Simulation summary

At the SCAN level, GaAl4PAs4 [R3m] (using the InAl4PAs4 cell parameters) shows a theoretical direct gap Eg,dir of 1.473 eV. According to LDA, LaCu4In [Cmmm] (remark: doubtful: it includes the strain energy of another functional's geometry) has an E_form of -0.18 eV per atom. According to PBEsol, AgCuPdSn [Pmmm] has an atomic volume of 15.9 A^3/atom. At the GAM level, Sc3IrRhGe [I4/mmm] (remark: doubtful: it relaxed to a cell whose proportions differ from the given one's by over 8%) shows an electronic density of states near the Fermi level (within about 0.4 eV) of 0.588 states/eV per atom.